Relaxed structures from a DFT study of the ligand transfer F* + Al(C2H5)3 → C2H5* + AlF(C2H5)2, which hands C2H5 to a top Al atom (originally bonded to 2 O and 2 F) on fluorinated α-Al2O3(0001), with 10.2 F per nm²

They can include metastable forms and reference structures, such as a clean host or a free molecule. Learned potentials proposed many of the starting structures, and made any amorphous part.

A slab (Al57C6F28H15O70), relaxed in r2SCAN+rVV10 with the first 42 atoms held:
176
Lattice="12.5758 0 0 -6.2879 10.891 0 0 0 27.5" pbc="T T F"
F 8.126 1.446 6.001
F 3.639 3.002 6.001
F -0.848 4.56 6
F 7.23 6.113 6.001
F 2.74 7.672 6
F -1.755 9.225 6
F 6.331 10.783 6
Al 0.031 0.167 7.603
Al 8.114 1.724 7.604
Al 3.624 3.28 7.603
Al -0.867 4.836 7.604
Al 7.217 6.391 7.604
Al 2.726 7.947 7.604
Al -1.766 9.503 7.603
F 8.436 0.029 8.319
F 3.944 1.584 8.319
F -0.547 3.14 8.318
F 7.538 4.697 8.318
F 3.046 6.253 8.318
F -1.445 7.808 8.318
F 6.639 9.364 8.318
O 11.106 0.622 8.385
O 1.325 1.072 8.357
O 6.614 2.178 8.385
O 9.409 2.628 8.357
O 2.123 3.734 8.385
O 4.918 4.184 8.357
O -2.368 5.29 8.385
O 0.427 5.74 8.357
O 5.716 6.846 8.385
O -4.065 7.295 8.357
O 1.225 8.402 8.385
O 4.02 8.852 8.357
O -3.267 9.957 8.384
O -0.472 10.407 8.357
Al 5.508 1.033 9.221
Al 1.017 2.589 9.221
Al 9.102 4.145 9.221
Al 4.61 5.701 9.221
Al 0.118 7.257 9.221
Al -4.372 8.813 9.221
Al 3.712 10.369 9.221
Al 2.664 0.472 9.543
Al 10.744 2.024 9.546
Al 6.256 3.581 9.544
Al 1.765 5.137 9.54
Al -2.728 6.692 9.544
Al 5.36 8.25 9.542
Al 0.866 9.807 9.542
O 4.291 0.105 10.468
O 6.814 0.521 10.49
O 9.606 0.898 10.474
O -0.203 1.664 10.47
O 2.321 2.084 10.484
O 5.12 2.453 10.463
O 7.882 3.221 10.469
O 10.406 3.635 10.486
O 0.625 4.011 10.465
O 3.386 4.785 10.454
O 5.919 5.2 10.479
O 8.712 5.567 10.469
O -1.101 6.332 10.467
O 1.422 6.75 10.487
O 4.222 7.128 10.466
O 6.987 7.89 10.469
O -3.067 8.307 10.49
O -0.269 8.678 10.466
O 2.493 9.445 10.47
O 5.018 9.862 10.489
O -4.76 10.235 10.47
Al 0.017 0.01 11.296
Al 8.092 1.567 11.311
Al 3.611 3.13 11.29
Al -0.886 4.673 11.29
Al 7.201 6.23 11.297
Al 2.71 7.79 11.292
Al -1.776 9.345 11.29
Al 5.374 1.032 11.83
Al 0.889 2.582 11.82
Al 8.956 4.135 11.828
Al 4.481 5.706 11.81
Al -0.011 7.25 11.816
Al -4.502 8.812 11.82
Al 3.577 10.368 11.823
O 11.152 0.512 12.634
O 3.854 1.692 12.627
O 6.673 2.056 12.625
O 2.168 3.624 12.626
O 4.686 4.067 12.604
O -2.324 5.176 12.627
O 0.204 5.593 12.648
O 2.969 6.368 12.642
O 5.766 6.748 12.628
O -1.524 7.915 12.646
O 1.274 8.291 12.628
O -3.217 9.855 12.641
O 8.355 0.133 12.672
O 1.105 0.929 12.656
O 9.185 2.48 12.657
O -0.627 3.245 12.652
O 7.447 4.802 12.66
O 8.292 7.154 12.652
O 3.801 8.711 12.655
O 6.565 9.476 12.656
O -0.693 10.261 12.66
Al 2.753 0.583 13.591
Al 10.804 2.122 13.578
Al 6.282 3.665 13.61
Al 1.84 5.23 13.561
Al -2.659 6.788 13.57
Al 5.429 8.351 13.578
Al 0.935 9.897 13.585
Al 12.467 0.01 13.888
Al 7.931 1.553 13.918
Al 3.502 3.118 13.883
Al -1.016 4.661 13.882
Al 7.069 6.227 13.887
Al 2.586 7.777 13.883
Al -1.911 9.345 13.879
F 5.068 2.677 14.626
O 2.38 1.98 14.735
O 10.455 3.527 14.739
O 3.163 4.637 14.749
O 5.965 5.112 14.742
O 1.48 6.632 14.723
O -3.004 8.195 14.736
O 5.071 9.757 14.741
O 6.858 0.387 14.79
F 9.527 1.004 14.823
O -0.424 1.52 14.767
O 7.666 3.077 14.772
F 0.544 4.12 14.817
F 8.639 5.683 14.808
O -1.327 6.174 14.757
F 4.145 7.232 14.813
O 6.774 7.75 14.767
F -0.335 8.748 14.789
O 2.272 9.281 14.771
F -4.836 10.349 14.819
O -2.2 10.849 14.8
Al 0.877 2.43 15.503
Al 8.953 3.987 15.508
Al 4.456 5.528 15.51
Al -0.02 7.056 15.492
Al -4.506 8.658 15.501
Al 3.563 10.204 15.504
Al 5.421 0.538 15.82
F 5.363 1.977 16.828
H -1.343 9.448 16.81
F 0.882 2.651 17.122
F 8.941 4.252 17.121
F 4.422 5.768 17.126
F -0.022 7.225 17.119
F -4.429 8.937 17.112
F 3.507 10.428 17.122
H 0.319 9.769 17.252
C -0.71 10.119 17.404
H 8.03 1.413 17.939
Al 5.589 1.163 18.477
C -1.121 9.682 18.847
H 3.078 1.304 18.882
C 7.48 1.404 18.891
H -0.83 8.642 18.985
H -2.195 9.775 19.001
H 3.892 2.792 19.239
H 7.603 2.423 19.28
C 3.961 1.707 19.396
H 1.829 10.277 19.448
H -0.612 10.226 19.659
C 8.154 0.405 19.84
H 9.209 0.64 19.995
H 7.675 0.396 20.822
C 3.871 1.406 20.898
H 3.853 0.332 21.099
H 2.968 1.828 21.346
H 4.723 1.82 21.443

A slab (Al57C6F28H15O70), relaxed in r2SCAN+rVV10 with the first 42 atoms held:
176
Lattice="12.5758 0 0 -6.2879 10.891 0 0 0 27.5" pbc="T T F"
F 8.126 1.446 6.001
F 3.639 3.002 6.001
F -0.848 4.56 6
F 7.23 6.113 6.001
F 2.74 7.672 6
F -1.755 9.225 6
F 6.331 10.783 6
Al 0.031 0.167 7.603
Al 8.114 1.724 7.604
Al 3.624 3.28 7.603
Al -0.867 4.836 7.604
Al 7.217 6.391 7.604
Al 2.726 7.947 7.604
Al -1.766 9.503 7.603
F 8.436 0.029 8.319
F 3.944 1.584 8.319
F -0.547 3.14 8.318
F 7.538 4.697 8.318
F 3.046 6.253 8.318
F -1.445 7.808 8.318
F 6.639 9.364 8.318
O 11.106 0.622 8.385
O 1.325 1.072 8.357
O 6.614 2.178 8.385
O 9.409 2.628 8.357
O 2.123 3.734 8.385
O 4.918 4.184 8.357
O -2.368 5.29 8.385
O 0.427 5.74 8.357
O 5.716 6.846 8.385
O -4.065 7.295 8.357
O 1.225 8.402 8.385
O 4.02 8.852 8.357
O -3.267 9.957 8.384
O -0.472 10.407 8.357
Al 5.508 1.033 9.221
Al 1.017 2.589 9.221
Al 9.102 4.145 9.221
Al 4.61 5.701 9.221
Al 0.118 7.257 9.221
Al -4.372 8.813 9.221
Al 3.712 10.369 9.221
Al 2.662 0.47 9.543
Al 10.748 2.026 9.542
Al 6.255 3.581 9.544
Al 1.764 5.137 9.543
Al -2.727 6.693 9.543
Al 5.357 8.25 9.542
Al 0.866 9.805 9.542
O 4.289 0.111 10.469
O 6.812 0.527 10.489
O 9.611 0.901 10.466
O -0.202 1.667 10.466
O 2.323 2.082 10.49
O 5.119 2.456 10.47
O 7.882 3.221 10.468
O 10.407 3.638 10.488
O 0.628 4.012 10.468
O 3.392 4.775 10.47
O 5.915 5.192 10.488
O 8.712 5.567 10.466
O -1.101 6.333 10.468
O 1.423 6.749 10.486
O 4.221 7.122 10.465
O 6.983 7.89 10.466
O -3.067 8.305 10.486
O -0.272 8.68 10.467
O 2.491 9.446 10.465
O 5.017 9.862 10.486
O -4.763 10.235 10.466
Al 0.014 0.01 11.295
Al 8.101 1.565 11.294
Al 3.608 3.121 11.301
Al -0.883 4.678 11.298
Al 7.2 6.234 11.295
Al 2.71 7.789 11.292
Al -1.784 9.345 11.296
Al 5.376 1.031 11.821
Al 0.885 2.588 11.821
Al 8.971 4.143 11.82
Al 4.477 5.697 11.822
Al -0.016 7.252 11.821
Al -4.508 8.809 11.821
Al 3.581 10.366 11.818
O 8.357 0.142 12.647
O 11.153 0.516 12.625
O 1.102 0.93 12.646
O 6.661 2.073 12.636
O 9.188 2.487 12.649
O 2.172 3.627 12.635
O 7.458 4.807 12.649
O -2.319 5.182 12.628
O 0.205 5.597 12.649
O 2.964 6.361 12.645
O 5.764 6.736 12.625
O 8.287 7.154 12.645
O 1.27 8.295 12.624
O 3.794 8.711 12.64
O 6.556 9.474 12.649
O -3.22 9.849 12.627
O 3.867 1.695 12.661
O -0.626 3.252 12.651
O 4.697 4.039 12.658
O -1.528 7.917 12.653
O -0.695 10.266 12.652
Al 2.718 0.569 13.577
Al 10.815 2.126 13.581
Al 6.329 3.688 13.578
Al 1.831 5.24 13.583
Al -2.667 6.789 13.585
Al 5.417 8.347 13.581
Al 0.936 9.903 13.571
Al 12.455 0.003 13.889
Al 7.979 1.567 13.889
Al 3.473 3.121 13.901
Al -1.014 4.674 13.893
Al 7.068 6.232 13.889
Al 2.578 7.787 13.884
Al -1.919 9.332 13.889
O 6.868 0.421 14.726
O 2.363 1.977 14.739
O 10.453 3.531 14.735
O 5.962 5.086 14.739
O 1.471 6.647 14.729
O -3.029 8.2 14.737
O 5.058 9.757 14.731
F 9.534 1.011 14.804
O -0.423 1.521 14.757
F 5.04 2.552 14.837
O 7.666 3.081 14.769
F 0.554 4.125 14.806
O 3.178 4.641 14.772
F 8.64 5.686 14.779
O -1.319 6.191 14.761
F 4.151 7.246 14.761
O 6.762 7.746 14.756
F -0.352 8.794 14.808
O 2.271 9.303 14.755
F -4.838 10.35 14.793
O -2.231 10.851 14.759
Al 5.36 0.86 15.463
Al 0.861 2.427 15.525
Al 8.959 3.993 15.525
Al 4.467 5.556 15.528
Al -0.026 7.095 15.521
Al -4.529 8.653 15.524
Al 3.561 10.203 15.523
F 5.388 0.993 17.104
F 0.798 2.685 17.129
F 8.978 4.39 17.102
F 4.478 6.033 17.084
F -0.013 7.346 17.126
F -4.592 8.952 17.12
F 3.541 10.467 17.127
H 3.598 2.838 17.193
H 7.839 1.558 17.637
H -1.71 9.359 17.925
H 4.828 3.682 18.148
C 3.829 3.235 18.194
H 3.122 4.05 18.371
H 7.229 2.955 18.526
C 7.74 1.994 18.642
H 8.756 2.217 18.981
C -1.788 9.69 18.976
Al 5.102 0.68 19.09
H 2.738 1.704 19.247
H -2.861 9.622 19.195
C 3.751 2.124 19.252
C 6.982 1.047 19.585
H 0.049 8.694 19.625
H 7.541 0.107 19.669
H -1.372 7.666 19.741
C -1.018 8.694 19.857
H 3.855 2.594 20.239
H 7.007 1.477 20.595
H -1.113 8.949 20.916

A slab (Al57C6F28H15O70), relaxed in r2SCAN+rVV10 with the first 42 atoms held:
176
Lattice="12.5758 0 0 -6.2879 10.891 0 0 0 27.5" pbc="T T F"
F 8.126 1.446 6.001
F 3.639 3.002 6.001
F -0.848 4.56 6
F 7.23 6.113 6.001
F 2.74 7.672 6
F -1.755 9.225 6
F 6.331 10.783 6
Al 0.031 0.167 7.603
Al 8.114 1.724 7.604
Al 3.624 3.28 7.603
Al -0.867 4.836 7.604
Al 7.217 6.391 7.604
Al 2.726 7.947 7.604
Al -1.766 9.503 7.603
F 8.436 0.029 8.319
F 3.944 1.584 8.319
F -0.547 3.14 8.318
F 7.538 4.697 8.318
F 3.046 6.253 8.318
F -1.445 7.808 8.318
F 6.639 9.364 8.318
O 11.106 0.622 8.385
O 1.325 1.072 8.357
O 6.614 2.178 8.385
O 9.409 2.628 8.357
O 2.123 3.734 8.385
O 4.918 4.184 8.357
O -2.368 5.29 8.385
O 0.427 5.74 8.357
O 5.716 6.846 8.385
O -4.065 7.295 8.357
O 1.225 8.402 8.385
O 4.02 8.852 8.357
O -3.267 9.957 8.384
O -0.472 10.407 8.357
Al 5.508 1.033 9.221
Al 1.017 2.589 9.221
Al 9.102 4.145 9.221
Al 4.61 5.701 9.221
Al 0.118 7.257 9.221
Al -4.372 8.813 9.221
Al 3.712 10.369 9.221
Al 2.663 0.47 9.542
Al 10.747 2.026 9.541
Al 6.256 3.582 9.544
Al 1.764 5.137 9.545
Al -2.726 6.693 9.541
Al 5.357 8.249 9.54
Al 0.866 9.805 9.543
O 4.289 0.113 10.47
O 6.812 0.528 10.492
O 9.611 0.899 10.466
O -0.202 1.666 10.467
O 2.324 2.082 10.492
O 5.119 2.456 10.474
O 7.882 3.219 10.468
O 10.408 3.636 10.487
O 0.628 4.011 10.47
O 3.391 4.775 10.474
O 5.912 5.193 10.487
O 8.714 5.567 10.462
O -1.1 6.334 10.467
O 1.424 6.749 10.487
O 4.219 7.122 10.467
O 6.981 7.891 10.462
O -3.067 8.306 10.483
O -0.272 8.681 10.468
O 2.49 9.446 10.468
O 5.015 9.86 10.486
O -4.763 10.236 10.465
Al 0.013 0.01 11.291
Al 8.104 1.565 11.296
Al 3.608 3.122 11.304
Al -0.885 4.678 11.301
Al 7.203 6.235 11.289
Al 2.709 7.788 11.294
Al -1.784 9.345 11.292
Al 5.378 1.033 11.822
Al 0.884 2.588 11.821
Al 8.972 4.143 11.819
Al 4.477 5.696 11.823
Al -0.019 7.251 11.824
Al -4.507 8.81 11.815
Al 3.579 10.365 11.819
O 11.152 0.514 12.624
O 1.102 0.93 12.647
O 6.66 2.075 12.645
O 9.188 2.485 12.647
O 2.173 3.623 12.638
O 7.453 4.812 12.627
O -2.314 5.177 12.622
O 0.206 5.596 12.65
O 5.761 6.739 12.627
O 8.284 7.161 12.632
O 1.269 8.294 12.629
O 3.793 8.709 12.647
O 6.558 9.475 12.645
O -3.221 9.851 12.622
O 8.356 0.144 12.651
O 3.87 1.695 12.671
O -0.625 3.25 12.655
O 4.698 4.036 12.664
O 2.965 6.361 12.652
O -1.532 7.915 12.652
O -0.695 10.268 12.654
Al 2.715 0.567 13.578
Al 10.815 2.126 13.582
Al 6.344 3.699 13.57
Al 1.827 5.239 13.584
Al -2.678 6.778 13.593
Al 5.423 8.346 13.573
Al 0.935 9.906 13.572
Al 12.458 0.002 13.882
Al 7.982 1.58 13.896
Al 3.472 3.118 13.907
Al -1.023 4.67 13.9
Al 7.077 6.234 13.882
Al 2.576 7.785 13.889
Al -1.922 9.325 13.88
O 6.867 0.429 14.734
O 2.359 1.975 14.749
O 10.452 3.521 14.744
O 5.966 5.088 14.729
F 8.645 5.695 14.706
O 1.469 6.647 14.738
O -3.027 8.199 14.734
O 5.066 9.751 14.726
F 9.537 0.998 14.802
O -0.425 1.513 14.754
O 7.689 3.108 14.76
F 0.556 4.126 14.803
O 3.175 4.64 14.771
O -1.315 6.193 14.757
F 4.144 7.241 14.792
O 6.762 7.745 14.76
F -0.351 8.8 14.802
O 2.269 9.303 14.761
F -4.839 10.346 14.792
O -2.238 10.842 14.757
F 5.03 2.54 14.881
Al 5.349 0.846 15.463
Al 0.851 2.43 15.522
Al 4.472 5.55 15.519
Al -0.033 7.1 15.519
Al -4.524 8.648 15.519
Al 3.571 10.197 15.511
Al 8.98 3.978 15.606
H 6.694 3.528 17.014
F 9.219 4.836 16.985
F 5.348 0.816 17.132
H 7.913 1.188 17.065
H 9.094 2.5 17.104
F 0.699 2.701 17.121
F 4.503 5.911 17.107
F -0.034 7.403 17.119
F -4.533 8.969 17.116
F 3.585 10.42 17.126
H 3.714 3.348 17.252
C 8.201 2.074 17.635
C 7.041 3.018 17.925
H 2.979 2.05 18.155
C 3.687 2.885 18.255
H 8.659 1.706 18.554
H 7.374 3.823 18.586
Al 5.441 2.084 18.674
H 2.119 4.251 18.966
H -0.454 9.836 19.037
C 3.114 3.899 19.253
H 3.757 4.775 19.348
H 1.103 10.584 19.353
C 0.111 10.405 19.779
C 5.686 0.824 20.16
H 3.021 3.452 20.246
H 4.711 0.586 20.601
H 0.253 9.745 20.639
H 6.246 1.316 20.965

A slab (Al56C2F27H5O70), relaxed in r2SCAN+rVV10 with the first 42 atoms held:
160
Lattice="12.5758 0 0 -6.2879 10.891 0 0 0 27.5" pbc="T T F"
F 8.126 1.446 6.001
F 3.639 3.002 6.001
F -0.848 4.56 6
F 7.23 6.113 6.001
F 2.74 7.672 6
F -1.755 9.225 6
F 6.331 10.783 6
Al 0.031 0.167 7.603
Al 8.114 1.724 7.604
Al 3.624 3.28 7.603
Al -0.867 4.836 7.604
Al 7.217 6.391 7.604
Al 2.726 7.947 7.604
Al -1.766 9.503 7.603
F 8.436 0.029 8.319
F 3.944 1.584 8.319
F -0.547 3.14 8.318
F 7.538 4.697 8.318
F 3.046 6.253 8.318
F -1.445 7.808 8.318
F 6.639 9.364 8.318
O 11.106 0.622 8.385
O 1.325 1.072 8.357
O 6.614 2.178 8.385
O 9.409 2.628 8.357
O 2.123 3.734 8.385
O 4.918 4.184 8.357
O -2.368 5.29 8.385
O 0.427 5.74 8.357
O 5.716 6.846 8.385
O -4.065 7.295 8.357
O 1.225 8.402 8.385
O 4.02 8.852 8.357
O -3.267 9.957 8.384
O -0.472 10.407 8.357
Al 5.508 1.033 9.221
Al 1.017 2.589 9.221
Al 9.102 4.145 9.221
Al 4.61 5.701 9.221
Al 0.118 7.257 9.221
Al -4.372 8.813 9.221
Al 3.712 10.369 9.221
Al 2.663 0.47 9.542
Al 10.747 2.025 9.543
Al 6.256 3.581 9.543
Al 1.764 5.137 9.542
Al -2.727 6.693 9.542
Al 5.357 8.249 9.543
Al 0.866 9.805 9.543
O 4.289 0.11 10.466
O 6.814 0.526 10.487
O 9.611 0.9 10.468
O -0.202 1.665 10.469
O 2.321 2.082 10.487
O 5.119 2.456 10.465
O 7.883 3.222 10.467
O 10.407 3.637 10.487
O 0.627 4.012 10.467
O 3.39 4.779 10.467
O 5.915 5.195 10.487
O 8.712 5.567 10.467
O -1.101 6.333 10.467
O 1.423 6.749 10.489
O 4.22 7.124 10.468
O 6.983 7.89 10.469
O -3.068 8.305 10.487
O -0.271 8.678 10.466
O 2.493 9.445 10.469
O 5.017 9.861 10.489
O -4.763 10.235 10.467
Al 0.015 0.011 11.298
Al 8.099 1.566 11.297
Al 3.609 3.122 11.295
Al -0.884 4.677 11.293
Al 7.201 6.232 11.295
Al 2.709 7.79 11.296
Al -1.782 9.346 11.293
Al 5.377 1.031 11.822
Al 0.886 2.585 11.821
Al 8.966 4.141 11.821
Al 4.477 5.699 11.82
Al -0.014 7.254 11.819
Al -4.506 8.81 11.82
Al 3.579 10.366 11.821
O 11.154 0.514 12.632
O 3.864 1.698 12.644
O 6.664 2.072 12.624
O 9.187 2.486 12.649
O 2.17 3.627 12.629
O 4.694 4.046 12.645
O -2.322 5.182 12.628
O 0.203 5.597 12.65
O 5.761 6.741 12.631
O 8.287 7.153 12.649
O -1.525 7.918 12.65
O 1.271 8.294 12.629
O -3.221 9.849 12.625
O -0.695 10.263 12.643
O 8.357 0.139 12.651
O 1.103 0.928 12.653
O -0.626 3.251 12.652
O 7.455 4.806 12.653
O 2.967 6.364 12.654
O 3.797 8.709 12.653
O 6.56 9.475 12.656
Al 2.737 0.572 13.579
Al 10.81 2.126 13.579
Al 6.314 3.676 13.587
Al 1.83 5.236 13.578
Al -2.661 6.795 13.576
Al 5.423 8.351 13.582
Al 0.928 9.909 13.58
Al 12.461 0.007 13.894
Al 7.958 1.56 13.892
Al 3.485 3.117 13.89
Al -1.016 4.674 13.887
Al 7.068 6.229 13.887
Al 2.575 7.784 13.891
Al -1.914 9.346 13.887
O 6.853 0.42 14.73
O 2.371 1.979 14.731
O 10.454 3.534 14.734
O 5.963 5.092 14.735
O 1.468 6.642 14.737
O -3.02 8.2 14.73
O 5.06 9.758 14.741
F 9.535 1.016 14.8
O -0.423 1.524 14.765
F 5.05 2.586 14.779
O 7.665 3.08 14.761
F 0.549 4.126 14.806
O 3.168 4.633 14.761
F 8.635 5.682 14.803
O -1.324 6.188 14.762
F 4.139 7.234 14.818
O 6.762 7.745 14.763
F -0.349 8.791 14.802
O 2.268 9.298 14.763
F -4.845 10.345 14.819
O -2.219 10.858 14.753
Al 0.872 2.434 15.509
Al 8.954 3.989 15.512
Al 4.462 5.537 15.513
Al -0.034 7.1 15.511
Al -4.518 8.65 15.514
Al 3.554 10.214 15.51
Al 5.359 0.85 15.591
F 0.888 2.697 17.117
F 8.945 4.266 17.118
F 4.467 5.753 17.129
F -0.059 7.381 17.116
F -4.51 8.891 17.125
F 3.495 10.496 17.115
C 5.334 1.184 17.482
H 6.306 3.155 17.484
H 7.418 1.814 17.745
H 4.336 1.545 17.762
H 5.445 0.232 18.015
C 6.409 2.175 17.958
H 6.353 2.341 19.035

A slab (Al57C6F28H15O70), relaxed in r2SCAN+rVV10 with the first 42 atoms held:
176
Lattice="12.5758 0 0 -6.2879 10.891 0 0 0 27.5" pbc="T T F"
F 8.126 1.446 6.001
F 3.639 3.002 6.001
F -0.848 4.56 6
F 7.23 6.113 6.001
F 2.74 7.672 6
F -1.755 9.225 6
F 6.331 10.783 6
Al 0.031 0.167 7.603
Al 8.114 1.724 7.604
Al 3.624 3.28 7.603
Al -0.867 4.836 7.604
Al 7.217 6.391 7.604
Al 2.726 7.947 7.604
Al -1.766 9.503 7.603
F 8.436 0.029 8.319
F 3.944 1.584 8.319
F -0.547 3.14 8.318
F 7.538 4.697 8.318
F 3.046 6.253 8.318
F -1.445 7.808 8.318
F 6.639 9.364 8.318
O 11.106 0.622 8.385
O 1.325 1.072 8.357
O 6.614 2.178 8.385
O 9.409 2.628 8.357
O 2.123 3.734 8.385
O 4.918 4.184 8.357
O -2.368 5.29 8.385
O 0.427 5.74 8.357
O 5.716 6.846 8.385
O -4.065 7.295 8.357
O 1.225 8.402 8.385
O 4.02 8.852 8.357
O -3.267 9.957 8.384
O -0.472 10.407 8.357
Al 5.508 1.033 9.221
Al 1.017 2.589 9.221
Al 9.102 4.145 9.221
Al 4.61 5.701 9.221
Al 0.118 7.257 9.221
Al -4.372 8.813 9.221
Al 3.712 10.369 9.221
Al 2.662 0.47 9.543
Al 10.747 2.025 9.543
Al 6.256 3.581 9.542
Al 1.764 5.137 9.543
Al -2.727 6.693 9.542
Al 5.358 8.25 9.543
Al 0.867 9.806 9.542
O 4.288 0.111 10.466
O 6.812 0.527 10.485
O 9.612 0.9 10.466
O -0.201 1.666 10.468
O 2.321 2.082 10.487
O 5.119 2.457 10.466
O 7.881 3.223 10.465
O 10.407 3.638 10.485
O 0.627 4.012 10.468
O 3.39 4.778 10.467
O 5.915 5.194 10.488
O 8.711 5.568 10.468
O -1.101 6.333 10.468
O 1.423 6.749 10.487
O 4.221 7.124 10.468
O 6.984 7.889 10.47
O -3.068 8.305 10.488
O -0.271 8.678 10.466
O 2.494 9.444 10.467
O 5.018 9.859 10.488
O -4.764 10.235 10.468
Al 0.013 0.011 11.299
Al 8.099 1.566 11.298
Al 3.608 3.121 11.293
Al -0.885 4.675 11.294
Al 7.2 6.232 11.296
Al 2.71 7.791 11.293
Al -1.782 9.347 11.292
Al 5.38 1.032 11.822
Al 0.881 2.585 11.824
Al 8.965 4.139 11.82
Al 4.478 5.699 11.82
Al -0.014 7.254 11.817
Al -4.506 8.81 11.82
Al 3.581 10.369 11.824
O 8.351 0.139 12.634
O 11.166 0.514 12.622
O 3.867 1.698 12.645
O 6.666 2.07 12.628
O 9.186 2.491 12.642
O 2.17 3.626 12.63
O 4.695 4.046 12.648
O -2.325 5.182 12.629
O 0.202 5.597 12.648
O 2.964 6.365 12.648
O 5.763 6.74 12.631
O 1.269 8.295 12.628
O -3.22 9.848 12.626
O -0.696 10.262 12.645
O 1.108 0.93 12.656
O -0.633 3.245 12.657
O 7.456 4.805 12.656
O 8.288 7.152 12.653
O -1.523 7.918 12.651
O 3.798 8.712 12.656
O 6.563 9.474 12.66
Al 2.739 0.573 13.577
Al 10.795 2.108 13.599
Al 6.32 3.67 13.588
Al 1.829 5.237 13.573
Al -2.66 6.793 13.573
Al 5.423 8.354 13.584
Al 0.934 9.917 13.572
Al 12.461 0.014 13.894
Al 7.98 1.551 13.897
Al 3.488 3.119 13.887
Al -1.019 4.667 13.883
Al 7.067 6.226 13.889
Al 2.571 7.79 13.885
Al -1.912 9.345 13.885
O 6.856 0.42 14.73
F 9.564 1.008 14.723
O 2.38 1.978 14.735
O 10.456 3.534 14.743
O 5.963 5.088 14.741
O 1.471 6.645 14.734
O -3.018 8.198 14.732
O 5.07 9.773 14.747
O -0.41 1.528 14.775
F 5.051 2.583 14.788
O 7.666 3.073 14.766
F 0.553 4.135 14.796
O 3.167 4.635 14.761
F 8.63 5.677 14.819
O -1.325 6.183 14.76
F 4.147 7.227 14.787
O 6.76 7.741 14.768
F -0.355 8.787 14.814
O 2.257 9.31 14.756
F -4.841 10.344 14.824
O -2.22 10.856 14.755
Al 0.883 2.448 15.501
Al 8.953 3.982 15.513
Al 4.458 5.546 15.506
Al -0.035 7.096 15.5
Al -4.518 8.65 15.506
Al 5.361 0.852 15.577
Al 3.578 10.069 15.623
F 3.778 8.827 16.926
F 9.583 0.202 17.035
F 0.918 2.783 17.101
F 8.945 4.221 17.129
F 4.448 5.763 17.126
F -0.048 7.352 17.115
F -4.516 8.871 17.125
H 6.147 10.696 17.351
C 5.331 1.147 17.479
H 6.386 3.072 17.566
H 7.442 1.681 17.739
H 4.351 1.557 17.755
H 5.382 0.178 17.991
C 6.451 2.067 17.992
H 0.992 9.432 18.208
H -0.633 1.191 18.324
C 12.352 0.182 18.378
Al 3.46 9.828 18.434
H 0.8 0.263 18.751
H 6.418 2.182 19.078
C 1.668 9.458 19.073
H 1.877 7.284 19.249
C 5.193 10.149 19.246
H 5.697 9.184 19.372
H 1.312 10.289 19.694
C 1.542 8.134 19.847
H 0.508 7.93 20.133
H 5.104 10.565 20.254
H 2.14 8.146 20.761
